anatase TiO2 (space group #141), Cu(i) diffusion, path: the lowest for long-range travel, charge +2 by PBEsol (remark: the supercell may bias an open shell's anisotropy; not checked against measurements) → slope of the migration barrier with tensile biaxial strain in the (001) plane 29 meV/%, slope of the migration barrier with tensile strain under uniaxial stress along [100] (minimum over orientations) -47 meV/%, slope of the migration barrier with tensile strain under uniaxial stress along [100] (maximum over orientations) 71 meV/%
amorphous In-Ga-Zn oxide (In:Ga:Zn = 1:1:4), In atom (bonded to 5 O; 2.87 Å from the defect) at an O vacancy holding one H (charge +1; as H on metal; the missing O was bonded to 4 Zn; nearest metals Zn at 2.1 Å, Zn at 2.3 Å, Zn at 2.4 Å, Zn at 2.6 Å and Zn at 3.3 Å) by HSE06 on r²SCAN geometries (remark: such values missed their lab check, which had only other elements; a learned potential made the glass; includes a lasting rearrangement of the glass) → quadrupole coupling C_Q of ¹¹⁵In -226 MHz